Computed values

r2SCAN+rVV10 gives P8Cl (C2/m) a ρ<sub>calc</sub> of 2.48 g/cm3, a decomposition energy (negative if stable) of 23 meV/atom and a cohesive energy per atom of 3.41 eV/atom.
r2SCAN meta-GGA gives L12 Pt<sub>3</sub>Pu a largest local moment of 4.34 μ_B, a magnetization of 0.72 T, a spin polarization ratio at the Fermi energy (absolute value) of 91 % and an energy change from FM to the most stable non-FM ordering of 141 meV per magnetic atom.